[LDA] YGaN2 [Cm]: hole conductivity effective mass (directional harmonic mean) = 0.660 m0
[LDA] ordered MoS0.25Se1.75 [Cm], +0.8% uniaxial strain along [010]: hole conductivity effective mass (directional harmonic mean) = 0.828 m0
[PBE+D3(BJ)] Al2GaPAs2 [I-4m2]: hole conductivity effective mass (directional harmonic mean) = 0.226 m0, Voigt–Reuss–Hill shear modulus = 42.85 GPa, Hill-averaged Young's modulus = 108.5 GPa, elastic constant C11 = 143.8 GPa, elastic constant C12 = 31.21 GPa
[r2SCAN] 1:2 ordered perovskite barium magnesium niobium oxide, -3.6% uniaxial strain along [0001], other dimensions held: hole conductivity effective mass (directional harmonic mean) = 1.326 m0, total energy per atom referenced to zero strain = 17.56 meV/atom, applied uniaxial stress (σ > 0 for tension) = -11.34 GPa
[PBE] SnTiSr2O6 [I4/m], +2% uniaxial strain along [001] (remark: doubtful): hole conductivity effective mass (directional harmonic mean) = 1.880 m0
[r²SCAN+D3(BJ)-ATM] TaBiCs4Cl12 [R-3m], -0.5% biaxial strain in the (0001) plane: hole conductivity effective mass (directional harmonic mean) = 2.609 m0, total energy per atom referenced to zero strain = 0.119 meV/atom, mean biaxial stress (tension positive) = -0.121 GPa
[PBEsol] barium metatitanate (BaTiO3) [Pm-3m], on the lattice of PbTiO3 (remark: doubtful): hole conductivity effective mass (directional harmonic mean) = 1.115 m0
[PBE] yttrium monoaluminate (YAlO3) [R3m] (remark: doubtful): hole conductivity effective mass (directional harmonic mean) = 1.720 m0
[PBEsol] strontium titanium trioxide (SrTiO3) [P63/mmc]: hole conductivity effective mass (directional harmonic mean) = 1.472 m0
[SCAN] ordered AlP0.5As0.5 [R3m]: hole conductivity effective mass (directional harmonic mean) = 0.302 m0
[PBE+D3(BJ)] Sr3SiSe [P3m1], at 1 GPa (remark: doubtful): hole conductivity effective mass (directional harmonic mean) = 0.437 m0
[PBEsol] Sr2OCl2 [Cmmm] (remark: doubtful): hole conductivity effective mass (directional harmonic mean) = 1.931 m0